Calculated properties

compound, space group, case, method, remark, result, measured
CsRb3 intermetallic, Fm-3m, "(110) surface plane, film thickness 16.0 Å", GGA-PBEsol, -, "near-Fermi-level density of states (DOS, window half-width ≈ 0.2 eV) 0.966 states/eV per atom", -
SnGe (tin germanide), P-3m1, "P incorporated on the Ge sublattice, on 1 of 18 sublattice sites", rVV10, doubtful: it includes the strain energy of another functional's geometry, substitutional energy 0.44 eV, -
half-Heusler HfNiSi, -, "(110) surface plane, film thickness 4.0 Å", GGA-PBEsol, -, calculated energy band gap 0.24 eV, -
titanium ditelluride (TiTe2), C2/m, -, PBE+D3(BJ), -, length of lattice vector a 6.399 Å; lattice constant b 3.699 Å; unit-cell parameter c 6.369 Å; crystal density 6.677 g/cm³; mean nearest-neighbour (NN) spacing 2.747 Å; average distance from Ti to its 6 nearest neighbors 2.748 Å, TiTe2 (P-3m1): density = 6.24 g/cm³
cadmium germanium nitride (CdGeN2), P3m1, "(0001) biaxial strain ε∥ = +1%, ordered-cell indexing", RPBE, doubtful, "near-Fermi-level density of states (DOS, window half-width ≈ 0.4 eV) 0.130 states/eV per atom", -
Na2Cd3Se4 (sodium cadmium selenide), P-43m, -, GGA-PBEsol, -, crystal density 4.646 g/cm³; mean nearest-neighbour (NN) spacing 2.706 Å; length of lattice vector a 6.299 Å; average distance from Se to its 5 nearest neighbors 2.720 Å, -
HfZrTi2O8, Pmmm, -, r²SCAN, -, formation energy per atom -3.53 eV per atom, -
C1 N1 Ti1 W1, P3m1, -, MACE-MPA-0 (machine-learned potential), -, elastic modulus C44 23.36 GPa; Poisson's ratio (Voigt–Reuss–Hill average) 0.382, -
Al1 As1 Ga2 Sb2, Imm2, "neutral vacancy on the Ga sublattice (next to 4 Sb), 30 atoms per supercell, pure elements as reference", PET-OMAD-S (machine-learned potential), -, formation energy 1.95 eV, -
C4 Si3 Sn1, P3m1, "(11-20) surface plane, film thickness 8.1 Å", HSE, -, VBM depth below vacuum 5.40 eV, -
4H-silver, P63/mmc, -, GGA-PBEsol, -, "near-Fermi-level density of states (DOS, window half-width ≈ 0.2 eV) 0.280 states/eV per atom; average vF 13.56 10⁵ m/s", -
C4 Ge1 Si3 Sn2, Cm, "neutral interstitial Kr atom, 30 atoms per supercell, pure elements as reference", GGA-PBEsol, -, formation energy 5.64 eV, -
Ge1 O6 Si1 Zr1, P2, -, B3LYP, -, calculated energy band gap 6.36 eV, -
Fe2Co3Cu3, P4mm, -, GGA-PBEsol, -, "near-Fermi-level density of states (DOS, window half-width ≈ 0.4 eV) 0.863 states/eV per atom; spin polarisation near the Fermi level -48.28 %; largest atomic spin magnetic moment 2.627 μ_B", -
Mo3SnTe8 (molybdenum tin telluride), Pm, "sheet, 1 ML", r2SCAN+rVV10, -, "near-Fermi-level density of states (DOS, window half-width ≈ 0.2 eV) 0.387 states/eV per atom", -
iridium (Ir), -, "(001) surface plane, film thickness 13.4 Å", PBE+rVV10L, doubtful: it includes the strain energy of another functional's geometry, surface energy per unit area 3.39 J/m^2, -
C1 Ge1 Si10, Cm, -, DFT-LDA, doubtful: the gap is so narrow that the bands may be inverted, electron band mass 0.29 m₀, -
CdZnS2, R3m, "neutral H interstitial, 28-atom cell", GGA-PBE, -, largest displacement of a host atom 0.503 Å, -
B2 NiMn, Pm-3m, "(110) surface plane, film thickness 4.1 Å", GGA-PBEsol, doubtful: it includes the strain energy of another functional's geometry, surface energy per unit area 2.02 J/m^2, -
Mo3 S5 Se1, Cm, -, PBE+D3(BJ), -, hole eff. mass (directional harmonic avg.) 0.722 m₀, -
InGaAs2, P3m1, -, GGA-PBE, -, mean atomic volume 26.7 Å³/atom, -
B2 KCl, Pm-3m, "(110) surface, 13.6 Å film", PBE+D4, -, calculated Eg (direct) 4.233 eV, bulk KCl (Fm-3m): band gap = 8.4 eV (direct)
Li1 S3 Te2 Y3, P-62m, -, GGA-PBE, -, formation energy per atom -1.40 eV per atom, -
S1 Se1 Sn2 Te2, P3m1, "I incorporated on the Te sublattice (site 1 of 2), on 1 of 8 sublattice sites", optB88-vdW, -, "near-Fermi-level density of states (DOS, window half-width ≈ 0.4 eV) 0.360 states/eV per atom", -